Ag4Ga4SeSTe6 (No. 6)
functional: GGA-PBEsol
average distance from the Ag site to its 6 nearest neighbors: 2.847 angstrom

KRb5Ag2Br4 (No. 12)
functional: HSE06
average distance from the Ag site to its 6 nearest neighbors: 3.616 angstrom

Sr2RuAgZn6 (No. 12)
functional: r²SCAN
average distance from the Ag site to its 6 nearest neighbors: 2.480 angstrom